Calculated properties

PdPtZn2 (P4/mmm) / r²SCAN / shear modulus 68.2 GPa / E 181 GPa / Poisson's ratio (μ) 0.33 / crystal density 12.8 g/cm³ / bulk modulus −V(∂P/∂V) 179 GPa / universal anisotropy 0.76
Ruddlesden–Popper Li<sub>2</sub>Nb<sub>2</sub>O<sub>7</sub>Sr (Cmcm) / r²SCAN / bulk modulus −V(∂P/∂V) 112 GPa
CoS<sub>5</sub>Y<sub>6</sub> (C2/m) / r²SCAN / magnetic moment on the cobalt atom -0.88 Bohr magnetons
Ag<sub>5</sub>Al<sub>6</sub> (Cm) / r²SCAN (remark: metallic, and in good metals electrons carry most of the heat) / ratio of bulk modulus to shear modulus 3.32 / speed of sound (longitudinal) 4.66 km/s / S-wave velocity V<sub>S</sub> 2.16 km/s / average acoustic velocity 2.43 km/s / Debye temperature T<sub>D</sub> 285 K / minimum lattice thermal conductivity κ<sub>min</sub> 0.77 W/mK
CaFeO<sub>6</sub>Ti<sub>2</sub> (P4<sub>2</sub>/nmc) / r2SCAN+U / n-type DOS effective mass 0.64 m_0 / 300 K effective density of conduction-band states N<sub>C</sub> 1.3e+19 cm^-3 / energy of the next same-spin conduction band above the lowest conduction band 0.04 eV / energy distance to the bottom of the conduction band of opposite spin 0.07 eV / m<sub>h</sub>* 12 m_0 / hole density-of-states effective mass 5.1 m_0
Ag<sub>3</sub>CoTi<sub>8</sub> (P4/mmm) / r²SCAN / EFG tensor eigenvalue V<sub>zz</sub> for Co -0.54 ×10²¹ V/m² / cobalt electric field gradient (EFG) asymmetry parameter 0.00 / magnitude of C<sub>Q</sub>(Co) 5.51 MHz / maximum cobalt nuclear quadrupole resonance (NQR) frequency 1.18 MHz
Sm2TbYN4 (P2/m) / r²SCAN / mean atomic volume 15.5 Å³ per atom
Sc2MgAg (Fm-3m) / r²SCAN / L* (CIELAB colour) 75 / redness (a*) -7 / CIELAB b* (+ yellow, − blue) 1 / CIELAB chroma C* 7
Ba<sub>3</sub>O<sub>6</sub>Sb (P2<sub>1</sub>/c) / r²SCAN / number of electrons in occupied 2p states per O atom 5.2 / DOS-weighted average of E − E<sub>F</sub> over occupied O 2p states -1.48 eV
Ir3Ga4 (R-3m) / r²SCAN / number of electrons in occupied 5d states per Ir atom 8.1 / DOS-weighted average of E − E<sub>F</sub> over occupied Ir 5d states -2.93 eV / number of electrons in occupied 4s states per Ga atom 1.0 / DOS-weighted average of E − E<sub>F</sub> over occupied Ga 4s states -7.59 eV / number of electrons in occupied 4p states per Ga atom 2.1 / DOS-weighted average of E − E<sub>F</sub> over occupied Ga 4p states -4.45 eV
RhAu5Zn6 (Immm) / r²SCAN / resistivity–mean free path product along the worst axis 12.3 ×10⁻¹⁶ Ω m²
BaIn<sub>4</sub>La (F-43m) / r²SCAN / ħω_p (intraband, unscreened) 3.90 eV / lowest plasmon energy 10.98 eV / −ε′/ε″ (633 nm) 0.06 / solar energy absorption of an opaque layer 37 % / daylight transmittance of a 10 nm film 20 % / absorptive part ε<sub>2</sub> of the interband dielectric function averaged from 800 to 2500 nm 47